{"compound": "aqueous oxidation of the Ge-H bond of Ge(GeH3)3-H (a cluster model of germanium) by peracetic acid with HF", "system": "one-step oxidation mechanism, with 3 additional explicit waters, etchant as a preformed complex at 1 M", "method": "LC-ωPBE-D3(BJ)/SMD//B3LYP-D4", "remark": "this method missed its lab check; B3LYP-D4 and ωB97M-V disagree, so the saddle may be misplaced; ωB97M-V's barriers for Ge and SiGe are far above those from measured etch rates", "Δ‡G at 25 °C (greatest increase from the reactants or any preceding local minimum) [kJ/mol]": 131.6, "log10(k_Eyring/s⁻¹) per bond at 25 °C with 1 mol/L pre-associated etchant": -10.3}
{"compound": "glassy Y2O3", "system": "one H2 molecule, energetically preferred site in one glass model, centered 2.28 Å from the nearest atom of the unperturbed network, closest approach H–O at 2.05 Å, guest at rest", "method": "r2SCAN+rVV10", "remark": "a learned potential made the glass; for the intact gas, which may also react with the glass", "sum of the net Bader charges of the molecule's atoms [e]": -0.05, "bond distance within the molecule [Å]": 0.764, "maximum host-atom displacement [Å]": 0.16, "host strain energy [eV]": 0.06}
{"compound": "the sublimation Li4(C4F9O)4(s) → Li4(C4F9O)4(g) (C4F9O has SMILES [O-]C(C(F)(F)F)(C(F)(F)F)C(F)(F)F)", "system": "molecular crystal, space group P21/c, 4 formula units per primitive cell", "method": "PBE0-D4//rev-vdW-DF2", "remark": "the same calculation in rev-vdW-DF2 missed its lab check on differences between like compounds; the molecule's bonding changes as it leaves the crystal", "electronic sublimation energy (no vibrational corrections) [kJ/mol]": 89.0, "latent heat of sublimation at 298 K, estimated by subtracting 2RT from the static energy [kJ/mol]": 84.1, "D4 contribution to ΔE_sub (static) [kJ/mol]": 107.9}
{"compound": "amorphous In-Zn-O with In:Zn = 1:2", "system": "In atom (neighbours O at 2.07, 2.15, 2.17, 2.17 and 2.24 Å; nearest metal Zn at 2.85 Å; 4.38 Å from the defect) at an O vacancy with one H 2.0 Å away (charge 0; as H on metal; the missing O was bonded to 2 In and 2 Zn; the metals nearest to the vacant site are Zn at 1.9 Å, In at 2.0 Å, In at 2.2 Å, Zn at 3.0 Å and Zn at 3.3 Å)", "method": "r²SCAN", "remark": "a learned potential made the glass; it may ionize in a larger cell; this form is never the stable one in HSE06", "s-like net spin within the atom's PAW radius [electrons]": 0.001, "on-site p spin magnetisation within the PAW radius [electrons]": 0.000, "d component of the site-projected spin magnetisation (PAW sphere) [electrons]": 0.000}
{"compound": "gaseous Mo(CO)5", "system": "name: pentacarbonylmolybdenum", "method": "binary-encounter-Bethe (BEB) theory on G0W0 levels//ωB97X-D3(BJ)", "remark": "not checked against measurements", "total ionisation cross section σ_ion for 10 eV electrons [Å²]": 0.856, "total ionisation cross section σ_ion for 12 eV electrons [Å²]": 1.81, "total ionisation cross section σ_ion for 15 eV electrons [Å²]": 3.10, "total ionisation cross section σ_ion for 20 eV electrons [Å²]": 6.91, "total ionisation cross section σ_ion for 30 eV electrons [Å²]": 13.3, "total ionisation cross section σ_ion for 50 eV electrons [Å²]": 19.0}
{"compound": "glassy Zn2SiO4", "system": "reaction Zn-O + H2 → Zn-H + H-O of one molecule with one Zn-O bond, on average for 3 bonds taken as representative", "method": "r2SCAN on r2SCAN+rVV10 geometries", "remark": "the same calculation in r2SCAN+rVV10 missed its lab check on reaction energies; a learned potential made the glass; the search is unsure in glasses with a metal; reducing the cations instead may be far more favourable", "ΔrE relative to the infinitely separated molecule and glass, negative if exoergic [eV]": 1.56}
{"compound": "HF-induced splitting of Al(NH2)2(NH3)-NHAl(NH2)2(NH3) (AlN model cluster) at its Al–N bond with H3O⁺ as co-reactant under aqueous conditions", "system": "explicit solvation by 3 extra waters, 1 molar etchant in preassociated form, bond from metal to entering group formed first", "method": "ωB97M-V/SMD//B3LYP-D4", "remark": "this method missed its lab check; the metal has fewer neighbors than in many solids, so may react far more easily than its film; the metal may hold too few waters; ωB97M-V's barriers on metals are below measured ones; forms with a further bridge, which can be much lower, were left out", "Δ‡G at 25 °C (greatest increase from the reactants or any preceding local minimum) [kJ/mol]": 73.0, "log10(k_Eyring/s⁻¹) per bond at 25 °C with 1 mol/L pre-associated etchant": 0.0}
{"compound": "OH-covered a-SiO2 with 4.1 OH sites per nm²", "system": "reaction O-Si(NCO)3* + H2O → O-Si(NCO)2(OH)* + HNCO (co-reactant's ligand exchange; following O-H* + Si(NCO)4 → O-Si(NCO)3* + HNCO; the grafted Si is bonded to one O of the surface), cell area 1.45 nm²", "method": "HSE06-D3(BJ)//r2SCAN+rVV10", "remark": "r2SCAN+rVV10 missed its lab check on barriers; a higher saddle may lie on the way; one patch of a glass that a learned potential made", "ΔE‡ relative to the adsorbed reactants [eV]": 0.93, "TS energy relative to isolated reactants [eV]": 0.43, "backward activation energy from the adsorbed product complex [eV]": 1.26}
{"compound": "bare aluminum (111) substrate", "system": "band of the antisymmetric N-C stretch of CH3 bonded to N (mixed with the rock of CH3 bonded to N; the lower in wavenumber of 2 such; one mode per cell) at the reacting site after the step Hf(NMe2)4 → Hf(NMe2)3* + NMe2*, 1.1 nm² surface cell", "method": "r2SCAN+rVV10", "remark": "such values missed their lab check in r2SCAN+rVV10; the product may have lower forms", "ν̃_harm [1/cm]": 1041, "ω_harm (D in place of H) [1/cm]": 817}
{"compound": "TS3 structure on the aqueous-phase pathway for Sc–O scission of ScCl2(H2O)-OSc(OH)2(H2O) (a molecular model of Sc2O3) by the HF2⁻ anion", "system": "3 further explicit waters, etchant at 1 mol/L, a path on which the metal first binds the new group; at this point: 2 H transfers", "method": "B3LYP-D4/C-PCM", "interatomic distance r(Sc-O) for the bond to the departing group [Å]": 2.259, "magnitude of the imaginary vibrational frequency [1/cm]": 900}
{"compound": "2H-MoTe2 (P63/mmc) with 6.25% of the Te atoms replaced by Se (1.6×10²¹ cm⁻³)", "system": "layered bulk crystal, periodic neutral dopants, pristine r2SCAN+rVV10 cell, no SOC", "method": "LAK on r2SCAN+rVV10 geometries", "remark": "not checked against measurements", "host-band free-carrier density normalised to the dopant density": 0.00}
{"compound": "SiHI2 adsorbed on Ni-terminated δ-Ni2Si(100) (axes b < a < c) precovered with 22.9 Ni per nm²", "system": "supercell area of 1.05 nm²", "method": "rev-vdW-DF2", "remark": "this method missed its lab check on clean surfaces; an adsorbed state may be short-lived", "formation energy taking HI(g), SiH4(g) and H2(g) as reference states [eV]": -4.23}
{"compound": "wurtzite-type Al0.67Sc0.33N with calcium substituted on 4.17% and hafnium on 4.17% of the cation sites", "system": "zero external stress, single Al28Sc16Hf2Ca2N48 SQS cell, concerted ferroelectric switching via layered hexagonal geometry", "method": "HSE06 on r2SCAN+rVV10 geometries", "remark": "not checked against measurements", "ΔEsw (switching barrier) [meV per formula unit]": 64.4}
{"compound": "V substituting for Hf in amorphous Hf41Si11N48", "system": "site average", "method": "r²SCAN", "remark": "not checked against measurements; a learned potential made the glass; sites were chosen for an easy hop of the host's atom", "activation barrier for a jump into an adjacent vacant Hf site [eV]": 1.03}
{"compound": "tantalum(III) nitride", "space_group": "No. 189", "system": "Ar diffusing interstitially, on the way Ar takes a site of N and pushes that atom out, at the highest saddle for diffusion along [001], Ar next to 4 Ta and 2 N, host Ta/N displaced off the lattice sites", "method": "r²SCAN", "Bader charge on Ar [e]": -0.29, "QTAIM atomic basin volume of Ar [Å3]": 13.8}
{"compound": "4H-carborundum", "space_group": "No. 186", "system": "B dopant on a C site adjacent to a Cl dopant on a C site, 4H polytype, charge -1, spin 1/2, on the hexagonal site of C and the quasi-cubic site of C, about C1 symmetry, nucleus: Si with 4 C at 1.89 to 1.90 Å and 1 Si at 2.65 Å, 2.65 Å from the atom with the most spin", "method": "HSE", "remark": "the isotropic part lacks core polarization", "Fermi-contact hyperfine coupling a for silicon-29 [MHz]": -23.6, "²⁹Si anisotropic HFCC A_aniso (A∥ = A_iso + 2A_aniso) [MHz]": -1.12}
{"compound": "Be-doped GaAlAs2 (P-4m2, 3.12% of Ga sites substituted, 3.4×10²⁰ cm⁻³)", "system": "periodically doped ordered alloy, neutral impurities, r2SCAN cell parameters from before doping, excluding SOC", "method": "LAK on r2SCAN geometries", "remark": "the same calculation in HSE06 missed its lab check", "blue shift of the absorption edge [eV]": 0.145, "free-hole optical mass m_opt [m_0]": 0.489, "intraband plasma frequency [eV]": 0.982}
{"compound": "hydroxylated monoclinic-phase HfO2 (-111), OH site density 2.3 per nm² terminal plus 2.3 per nm² bridging", "system": "reaction O-H* + TaCl5 → O-TaCl4* + HCl (first ligand exchange), 1.31 nm² supercell", "method": "ωB97M-V//r2SCAN+rVV10", "remark": "r2SCAN+rVV10 missed its lab check on barriers; other bonds change too; the path ends above the lowest product, and the step's own rise may be far lower; the saddle may be that of another motion", "overall kinetic barrier for reaction and desorption (largest cumulative climb between any state and a later one) [eV]": 1.81}
{"compound": "zinc-blende aluminium arsenide", "space_group": "No. 216", "system": "O dopant on an As site adjacent to a H interstitial defect, Cs-symmetric defect, net charge +2", "method": "r²SCAN", "defect bond length d_O-H from a single-k-point calculation in the 64-site supercell [Å]": 0.979, "net spin magnetic moment [μB]": 0}
{"compound": "Mg3CdTe4", "space_group": "P-43m", "system": "Li on Mg's site, an ordered alloy", "method": "DD-RSH-CAM", "remark": "spin-orbit coupling matters here, and is left out; this method missed its lab check", "(+1/-1) defect level above the top of the valence band [eV]": 0.69, "(+1/-1) defect level below the bottom of the conduction band [eV]": 2.66}
{"compound": "reaction Pt(CH3)2(cod)* → Pt(CH2)(CH3)(cod)* + H* on Pt(111)", "system": "cod: 1,5-cyclooctadiene", "method": "harmonic transition-state theory on rev-vdW-DF2", "remark": "this method missed its lab check on barriers; an adsorbate's ring lies on the surface, and has nearly left its metal; it probably has a faster way to split", "log10 of the reverse rate constant in s⁻¹ at 300 °C, per site at unit coverages": 5.4}
{"compound": "bare C54-TiSi2(001)", "system": "surface Si atom (bonded to Si and 4 Ti, and to Hf of the adsorbate; 0.2 Å below the adsorbate-free surface's top heavy atom) beside intact adsorbed HfCp(NMe2)3, coverage 0.64 per nm²", "method": "r2SCAN+rVV10", "remark": "the thin slab distorts; the surface is metastable, as it has a lower form; partly dissociated, with a bond stretched by over 18%; at best metastable, as a reacted form is lower", "interatomic distance between bonded Si atoms [Å]": 2.43, "smallest bond length d(Si–Ti) [Å]": 2.49, "longest Si–Ti bond length [Å]": 3.03, "d(Si–Hf_ads) [Å]": 2.71}
{"compound": "transition state of the gas-phase protolysis MgCp2 + HI → MgCpI + CpH", "system": "singlet-state reaction", "method": "ωB97X-D3(BJ)", "r(H–C) for the bond being formed [Å]": 1.75, "Mayer bond order (MBO) of the H–C bond being formed": 0.15}
{"compound": "the 180° domain wall on (010) in polar orthorhombic (Pca21) ZrO2", "system": "with the tetragonal pattern reversed and the polar layers in register, which is locally Pbca, strained across the polar axis by 0% along a and -1.5% along b", "method": "HSE06 on r2SCAN+rVV10 geometries", "remark": "not checked against measurements", "domain-wall energy [mJ/m²]": -21.8}